transition-state theory on HSE06-D3(BJ)//r²SCAN+rVV10 with a ωB97M-V cluster correction run on dimerized Si(100)-(2×1) with one terminal Si-Cl bond per dimer atom, etch step (*O)(*Si)(*SiCl)SiCl + HCl(g) → (*Si)(*SiCl)SiCl2···*OH (HCl adding across the Si-O back bond; O inserted in one of its back bonds), simulation box with 1.18 nm² in-plane area (remark: r2SCAN+rVV10 missed its lab check on barriers) finished: log10 of the rate of crossing the barrier in s⁻¹ (from the gas at 1 Torr, per free site, 25 °C) = -18.9, log10 of the rate of crossing the barrier in s⁻¹ (from the gas at 1 Torr, per free site, 250 °C) = -9.7, log10 of the rate of crossing the barrier in s⁻¹ (from the gas at 1 Torr, per free site, 600 °C) = -4.7, log10 of the rate constant of crossing the barrier in s⁻¹ (from the adsorbed state, 25 °C) = -12.4
transition-state theory on rev-vdW-DF2//r²SCAN+rVV10 run on otherwise H-passivated 4H-SiC(000-1), reaction C3H8(g) → CH(CH3)2* + H* (dissociative adsorption) at two neighbouring top atoms (bare C and bare C), slab model with a 0.98 nm² lateral cell (remark: r2SCAN+rVV10 missed its lab check on barriers; a lower path may exist; a spin crossing wasn't calculated) finished: log10 of the rate of crossing the barrier in s⁻¹ (from the gas at 1 Torr, per free site, 1100 °C) = 2.6, log10 of the rate of crossing the barrier in s⁻¹ (from the gas at 1 Torr, per free site, 1350 °C) = 2.7, log10 of the rate of crossing the barrier in s⁻¹ (from the gas at 1 Torr, per free site, 1600 °C) = 2.8
transition-state theory on rev-vdW-DF2//r²SCAN+rVV10 run on Cl-covered Ge(110), reaction GeH4(g) + Cl* → H* + GeH3Cl(g) (exchange with a surface group; the two bonds swap partners) at a surface Ge atom, 1.36 nm² cell (remark: not checked against measurements; includes the strain of a crowded layer) finished: log10 of the rate of crossing the barrier in s⁻¹ (from the gas at 1 Torr, per free site, 300 °C) = -10.7, log10 of the rate of crossing the barrier in s⁻¹ (from the gas at 1 Torr, per free site, 400 °C) = -8.6, log10 of the rate of crossing the barrier in s⁻¹ (from the gas at 1 Torr, per free site, 500 °C) = -7.1, log10 of the rate constant of crossing the barrier in s⁻¹ (from the adsorbed state, 300 °C) = -4.3, log10 of the rate constant of crossing the barrier in s⁻¹ (from the adsorbed state, 400 °C) = -2.1, log10 of the rate constant of crossing the barrier in s⁻¹ (from the adsorbed state, 500 °C) = -0.4
transition-state theory on ωB97M-V//r²SCAN+rVV10 run on six-coordinate site of α-AlF3(01-12), ligand transfer F* + CCl4 → Cl* + CFCl3, which hands Cl to a top Al atom (originally bonded to 6 F), periodic surface cell, 1.92 nm² in area (remark: r2SCAN+rVV10 missed its lab check on barriers; a higher saddle may lie on the way; the barrier may be largely the molecule's release from another site; the saddle may be that of another motion) finished: log10 of the rate of crossing the barrier in s⁻¹ (from the gas at 1 Torr, per free site, 150 °C) = -1.3, log10 of the rate of crossing the barrier in s⁻¹ (from the gas at 1 Torr, per free site, 250 °C) = -0.7, log10 of the rate of crossing the barrier in s⁻¹ (from the gas at 1 Torr, per free site, 350 °C) = -0.3, log10 of the rate constant of crossing the barrier in s⁻¹ (from the adsorbed state, 150 °C) = 3.5, log10 of the rate constant of crossing the barrier in s⁻¹ (from the adsorbed state, 250 °C) = 5.2, log10 of the rate constant of crossing the barrier in s⁻¹ (from the adsorbed state, 350 °C) = 6.5
transition-state theory on RPBE//r²SCAN+rVV10 run on α-cristobalite SiO2(101) with 4.9 single silanols per nm², reaction O-GaMe2* + H → O-GaMe(CH2)* + H2 (hydrogen abstraction by a radical; following O-H* + GaMe3 → O-GaMe2* + CH4; the grafted Ga is bonded to one O and one OH of the surface), 1.63 nm² cell (remark: not checked against measurements) finished: log10 of the rate of crossing the barrier in s⁻¹ (from the gas at 1 Torr, per free site, 100 °C) = 2.5, log10 of the rate of crossing the barrier in s⁻¹ (from the gas at 1 Torr, per free site, 200 °C) = 3.0, log10 of the rate of crossing the barrier in s⁻¹ (from the gas at 1 Torr, per free site, 300 °C) = 3.4, log10 of the rate of crossing the barrier in s⁻¹ (from the gas at 1 Torr, per free site, 400 °C) = 3.7
transition-state theory on RPBE//r²SCAN+rVV10 run on fluorinated anatase TiO2(001), with 4.7 terminal F per nm², etch step HCl(g) → Cl (on 1 Ti) + H (on 1 O) (HCl splitting its H-Cl bond, starting over Ti and O), periodic surface cell, 1.28 nm² in area (remark: not checked against measurements) finished: log10 of the rate of crossing the barrier in s⁻¹ (from the gas at 1 Torr, per free site, 25 °C) = -7.5, log10 of the rate of crossing the barrier in s⁻¹ (from the gas at 1 Torr, per free site, 250 °C) = -3.0, log10 of the rate of crossing the barrier in s⁻¹ (from the gas at 1 Torr, per free site, 600 °C) = -0.4
transition-state theory on RPBE//r²SCAN+rVV10 run on clean InAs(110), reaction HfCl4 → HfCl3* + Cl* (dissociative adsorption), slab model with a 1.57 nm² lateral cell (remark: r2SCAN+rVV10 missed its lab check on barriers) finished: log10 of the rate of crossing the barrier in s⁻¹ (from the gas at 1 Torr, per free site, 300 °C) = -3.9, log10 of the rate of crossing the barrier in s⁻¹ (from the gas at 1 Torr, per free site, 400 °C) = -3.1
transition-state theory on ωB97M-V//r²SCAN+rVV10 run on pristine bixbyite In2O3(111) surface, ligand transfer O* + SOCl2 → O-SOCl* + Cl*, which hands Cl to a top In atom (originally bonded to 5 O), periodic surface cell, 1.78 nm² in area (remark: not checked against measurements; the barrier may be largely the molecule's release from another site; the ligand ends on another atom) finished: log10 of the rate of crossing the barrier in s⁻¹ (from the gas at 1 Torr, per free site, 150 °C) = 3.2, log10 of the rate of crossing the barrier in s⁻¹ (from the gas at 1 Torr, per free site, 250 °C) = 2.7, log10 of the rate of crossing the barrier in s⁻¹ (from the gas at 1 Torr, per free site, 350 °C) = 2.5, log10 of the rate constant of crossing the barrier in s⁻¹ (from the adsorbed state, 150 °C) = 3.8, log10 of the rate constant of crossing the barrier in s⁻¹ (from the adsorbed state, 250 °C) = 5.6, log10 of the rate constant of crossing the barrier in s⁻¹ (from the adsorbed state, 350 °C) = 6.8
transition-state theory on r²SCAN+rVV10 run on H-covered 2×2 In0.5Ga0.5P(001) surface, reaction Zn(CH3)2(g) + H* → ZnCH3* + CH4(g) (exchange with a surface group; the molecule's C atom bonds to the surface group's H atom, and the rest of the molecule stays on the surface) at a surface P atom, one H atom per surface dimer, 1.28 nm² supercell (remark: not checked against measurements; one random arrangement of the alloy) finished: log10 of the rate of crossing the barrier in s⁻¹ (from the gas at 1 Torr, per free site, 400 °C) = -0.3, log10 of the rate of crossing the barrier in s⁻¹ (from the gas at 1 Torr, per free site, 550 °C) = 0.2, log10 of the rate of crossing the barrier in s⁻¹ (from the gas at 1 Torr, per free site, 700 °C) = 0.6, log10 of the rate constant of crossing the barrier in s⁻¹ (from the adsorbed state, 400 °C) = 6.5, log10 of the rate constant of crossing the barrier in s⁻¹ (from the adsorbed state, 550 °C) = 7.7, log10 of the rate constant of crossing the barrier in s⁻¹ (from the adsorbed state, 700 °C) = 8.5
transition-state theory on ωB97M-V//r²SCAN+rVV10 run on Si0.5Ge0.5(100)-(2×1), with one H on each dimer atom, etch step (*Si)2(*SiH)GeF + HF(g) → (*Si)2GeF2 + *SiH2 (HF breaking the Ge-Si dimer bond), at a site where one Ge atom starts bonded to F at 1.76, Si at 2.40, Si at 2.41, Si at 2.45 Å, 1.22 nm² cell (remark: r2SCAN+rVV10 missed its lab check on barriers; one random arrangement of the alloy) finished: log10 of the rate of crossing the barrier in s⁻¹ (from the gas at 1 Torr, per free site, 25 °C) = -17.9, log10 of the rate of crossing the barrier in s⁻¹ (from the gas at 1 Torr, per free site, 250 °C) = -8.8, log10 of the rate of crossing the barrier in s⁻¹ (from the gas at 1 Torr, per free site, 600 °C) = -3.9, log10 of the rate constant of crossing the barrier in s⁻¹ (from the adsorbed state, 25 °C) = -15.1, log10 of the rate constant of crossing the barrier in s⁻¹ (from the adsorbed state, 250 °C) = -3.2, log10 of the rate constant of crossing the barrier in s⁻¹ (from the adsorbed state, 600 °C) = 3.2
transition-state theory on HSE06-D3(BJ)//r²SCAN+rVV10 run on hydroxylated m-ZrO2(-111) with 4.5 bridging OH groups per nm², reaction O-Zr(NMe2)3* + H2O → O-Zr(NMe2)2(OH)* + HNMe2 (co-reactant's ligand exchange; following O-H* + Zr(NMe2)4 → O-Zr(NMe2)3* + HNMe2; the grafted Zr is bonded to two O of the surface), slab model with a 1.33 nm² lateral cell (remark: r2SCAN+rVV10 missed its lab check on barriers; a higher saddle may lie on the way; the barrier may be largely the molecule's release from another site) finished: log10 of the rate of crossing the barrier in s⁻¹ (from the gas at 1 Torr, per free site, 300 °C) = 0.6, log10 of the rate of crossing the barrier in s⁻¹ (from the gas at 1 Torr, per free site, 400 °C) = 0.8, log10 of the rate constant of crossing the barrier in s⁻¹ (from the adsorbed state, 100 °C) = -3.6, log10 of the rate constant of crossing the barrier in s⁻¹ (from the adsorbed state, 200 °C) = -0.2, log10 of the rate constant of crossing the barrier in s⁻¹ (from the adsorbed state, 300 °C) = 2.0, log10 of the rate constant of crossing the barrier in s⁻¹ (from the adsorbed state, 400 °C) = 3.5
transition-state theory on ωB97M-V//r²SCAN+rVV10 run on CoCl2(10-14), ligand transfer Cl* + HCOOH → HCOO* + HCl, which hands HCOO to a top Co atom (originally bonded to 5 Cl), periodic surface cell, 1.49 nm² in area (remark: r2SCAN+rVV10 missed its lab check on barriers; the products lie above the transition state) finished: log10 of the rate of crossing the barrier in s⁻¹ (from the gas at 1 Torr, per free site, 150 °C) = -0.3, log10 of the rate of crossing the barrier in s⁻¹ (from the gas at 1 Torr, per free site, 250 °C) = -0.1, log10 of the rate of crossing the barrier in s⁻¹ (from the gas at 1 Torr, per free site, 350 °C) = 0.1, log10 of the rate constant of crossing the barrier in s⁻¹ (from the adsorbed state, 150 °C) = 1.4, log10 of the rate constant of crossing the barrier in s⁻¹ (from the adsorbed state, 250 °C) = 3.5, log10 of the rate constant of crossing the barrier in s⁻¹ (from the adsorbed state, 350 °C) = 4.9
transition-state theory on ωB97M-V//r²SCAN+rVV10 run on LaF3(0001), ligand transfer F* + SiCl(CH3)3 → Cl* + SiF(CH3)3, which hands Cl to a top La atom (originally bonded to 9 F), 1.33 nm² cell (remark: r2SCAN+rVV10 missed its lab check on barriers) finished: log10 of the rate of crossing the barrier in s⁻¹ (from the gas at 1 Torr, per free site, 150 °C) = -2.3, log10 of the rate of crossing the barrier in s⁻¹ (from the gas at 1 Torr, per free site, 250 °C) = -1.9, log10 of the rate of crossing the barrier in s⁻¹ (from the gas at 1 Torr, per free site, 350 °C) = -1.7, log10 of the rate constant of crossing the barrier in s⁻¹ (from the adsorbed state, 150 °C) = 2.6, log10 of the rate constant of crossing the barrier in s⁻¹ (from the adsorbed state, 250 °C) = 4.2, log10 of the rate constant of crossing the barrier in s⁻¹ (from the adsorbed state, 350 °C) = 5.3
transition-state theory on rev-vdW-DF2//r²SCAN+rVV10 run on clean monoclinic HfO2(001) surface, etch step *Hf + *OH + HF(g) → *Hf-F + H2O(g) (HF turning OH into H2O; once the site has reacted with 1 HF), periodic surface cell, 1.06 nm² in area (remark: not checked against measurements; a lower path may exist; the products lie above the transition state; the surface is metastable, as it has a lower form) finished: log10 of the rate of crossing the barrier in s⁻¹ (from the gas at 1 Torr, per free site, 250 °C) = 3.3, log10 of the rate of crossing the barrier in s⁻¹ (from the gas at 1 Torr, per free site, 600 °C) = 3.0, log10 of the rate constant of crossing the barrier in s⁻¹ (from the adsorbed state, 25 °C) = 3.5, log10 of the rate constant of crossing the barrier in s⁻¹ (from the adsorbed state, 250 °C) = 7.5, log10 of the rate constant of crossing the barrier in s⁻¹ (from the adsorbed state, 600 °C) = 9.7
transition-state theory on RPBE//r²SCAN+rVV10 run on unpassivated surface of amorphous InGaZnO4, etch step CF3I(g) → CF3 (on 1 O) + I (on 2 Zn) (CF3I breaking its C-I bond), simulation box with 1.16 nm² in-plane area (remark: not checked against measurements; one patch of a glass that a learned potential made) finished: log10 of the rate of crossing the barrier in s⁻¹ (from the gas at 1 Torr, per free site, 250 °C) = -11.9, log10 of the rate of crossing the barrier in s⁻¹ (from the gas at 1 Torr, per free site, 600 °C) = -6.4, log10 of the rate constant of crossing the barrier in s⁻¹ (from the adsorbed state, 25 °C) = -12.9, log10 of the rate constant of crossing the barrier in s⁻¹ (from the adsorbed state, 250 °C) = -1.9
transition-state theory on RPBE//r²SCAN+rVV10 run on clean Si(001)-2×1, with one As atom in the nearest like top site that isn't bonded to the site, reaction GeH4(g) → GeH3* + H* (dissociative adsorption) at the two atoms of one dimer (bare Si and bare Si), 2.36 nm² cell (remark: r2SCAN+rVV10 missed its lab check on barriers) finished: log10 of the rate of crossing the barrier in s⁻¹ (from the gas at 1 Torr, per free site, 400 °C) = -0.2, log10 of the rate of crossing the barrier in s⁻¹ (from the gas at 1 Torr, per free site, 600 °C) = 0.6, log10 of the rate of crossing the barrier in s⁻¹ (from the gas at 1 Torr, per free site, 800 °C) = 1.1, log10 of the rate of crossing the barrier in s⁻¹ (from the gas at 1 Torr, per free site, 1000 °C) = 1.5